HfTa2Nb2C5(001) (C2/m, monoclinic), 10.0 Å film by PBEsol => E_surf 2.86 J/m2
Ta4CN3(11-20) (P-6m2, hexagonal), 4.4 Å film by vdW-DF2 (remark: doubtful: it includes the strain energy of another functional's geometry) => E_surf 2.68 J/m2